Computed values

When a Mg dopant on an Al site in monoclinic YAM (at (0.35, 0.68, 0.89) on a 4e lattice site) is calculated with r2SCAN with HSE06 band edges, the zero phonon line (electron capture at charge 0) is 4.51 eV, the relaxation energy (electron capture at charge 0) is 1.52 eV, the mean phonon energy (electron capture at charge 0) is 59 meV, the lower bound on the Huang Rhys factor (electron capture at charge 0) is 25.7, the classical barrier to nonradiative capture (electron capture at charge 0) is 1.47 eV and the emission peak if radiative (electron capture at charge 0) is 2.99 eV.